Computed values

Crystal & Symmetry & System & Method & Remark & Result \\
\hline
NaAgP$_4$Bi$_2$Se$_{12}$ & P1 & - & PBE & doubtful: the cell and its end members may not have kept one structure & alloy formation enthalpy from the P21 parent compounds NaP$_2$BiSe$_6$ and AgP$_2$BiSe$_6$ 1.384 meV per atom \\
IrTiO$_4$ & Cmmm & neutral H$_{i}$ defect, 24-site supercell & r2SCAN & - & density of states N(E) averaged over approximately E$_F$ ± 0.4 eV 0.301 states/eV per atom \\
BiNaSeTe & R3m & (11$\bar{2}$0) facet, t$_{film}$ = 4.4 Å & HSE06 & - & VBM depth below vacuum 5.35 eV \\
antifluorite Mg$_2$Ge & Fm$\bar{3}$m & neutral Ge$_{Mg}$ defect, 24-site supercell & WC & - & computed electronic gap between occupied and empty levels 0.000 eV \\